## Hf3Co (space group Cmcm), Rh substituting for Co, 16.7% Rh
r2SCAN+rVV10 results
density of states within about 0.4 eV of the Fermi energy: 1.092 states/eV per atom

## SrPdAuGa2 (space group Cmme, no. 67), Cu substituting for Pd, 1 in 6
HSE06 hybrid DFT results
density of states within about 0.4 eV of the Fermi energy: 0.384 states/eV per atom

## AuCu5Ga2 (space group I4/mmm), neutral Ga-on-Cu antisite (next to 8 Cu and 4 Ga), 32-atom cell
HSE06 hybrid DFT results
density of states within about 0.4 eV of the Fermi energy: 0.237 states/eV per atom

## SnSi7C2Ge6 (space group Imm2, no. 44)
HISS results
density of states within about 0.4 eV of the Fermi energy: 0.093 states/eV per atom

## Sc3Pt2Au (space group P4/mmm), neutral Au-on-Pt antisite, 24-atom cell
r2SCAN meta-GGA results
density of states within about 0.4 eV of the Fermi energy: 0.603 states/eV per atom

## TiNb3C2P2 (space group P3m1, no. 156)
HSE06 hybrid DFT results
density of states within about 0.4 eV of the Fermi energy: 0.225 states/eV per atom

## Y2Pd5Si2 (space group P4/mmm, no. 123), Ge substituting for Si, 1 in 8
HSE06 hybrid DFT results
density of states within about 0.4 eV of the Fermi energy: 0.257 states/eV per atom

## HfZr2MoC4 (space group R3m), neutral Zr-on-Hf antisite, 32-atom cell
r2SCAN meta-GGA results
remark: doubtful: the cells may differ in a second way, such as a distortion that only some of them made, so their differences needn't come from the stated change
density of states within about 0.4 eV of the Fermi energy: 0.242 states/eV per atom

## Zr2WSi2 (space group P4/mbm)
r2SCAN+rVV10 results
density of states within about 0.4 eV of the Fermi energy: 0.344 states/eV per atom

## D019 MoIr3, Sr substituting for Mo, 1 in 6
HSE06 hybrid DFT results
density of states within about 0.4 eV of the Fermi energy: 0.411 states/eV per atom

## CaPd6As4 (space group P-6m2, no. 187), P substituting for As (9-fold site), 1 in 12
GGA-PBEsol results
density of states within about 0.4 eV of the Fermi energy: 0.529 states/eV per atom

## HfZrTiTe3Se3 (space group Cm, no. 8)
r2SCAN+D3(BJ) results
density of states within about 0.4 eV of the Fermi energy: 0.273 states/eV per atom
enthalpy of mixing ΔH_mix from the Cm end members HfZrTiTe6 and HfZrTiSe6: 1.641 meV atom⁻¹